Calculated properties

Task: estimate the r2SCAN+rVV10 result for the etch step (*Si)3Si• + BCl3(g) → (*Si)3SiCl + BCl2(g) (the dangling bond taking Cl from BCl3) on (111)-oriented silicon in which every top surface atom carries one H atom (1.15 nm² cell).
Answer: r(Si–Cl) (newly formed bond, product) 2.09 Å

Task: estimate the r2SCAN+rVV10 result for the reaction Si-H* + MoOCl4 → Si-Cl* + MoHOCl3 on α-cristobalite SiO2(101) (Si-H coverage 4.9 nm⁻²) (1.63 nm² cell).
Answer: bond distance of the new Si-Cl bond in the final state 2.03 Å

Task: estimate the r2SCAN+rVV10 result for the etch step (*C)3Si(OH) + HCl(g) → (*C)3SiCl + H2O(g) (HCl replacing OH) on (0001)-oriented 4H-SiC whose topmost Si atoms each carry one OH (0.98 nm² cell) (remark: on the hexagonally stacked one of this polytype's two terraces).
Answer: r(Si–Cl) (newly formed bond, product) 2.09 Å